| crystal | symmetry | case | measured | method | remark | result |
|---|---|---|---|---|---|---|
| Br2CsIPb | #123 | Pmmm order | - | PET-OMat-S (machine-learned potential) | - | atomic volume 46 A^3/atom |
| In2PBr | R3m | - | - | PBE+D3(BJ) | - | lattice constant a 4.204 Å; unit cell dimension c 25.21 Å; ρ_calc 4.396 g/cm^3; ⟨dNN⟩ 2.713 Å |
| trilithium nitride (Li3N) | #191 | -0.5% biaxial strain in the (0001) plane | unstrained Li3N (P6/mmm): band gap = 2.2 eV (300 K) | HSE06@PBE | - | theoretical energy gap 2.1 eV |
| Al2GaInSb4 | #115 | -1% uniaxial strain along [110] | - | PBE+D3(BJ) | doubtful: the gap is so narrow that the bands may be inverted | direction-averaged hole mass mh (harmonic mean) 0.057 m₀ |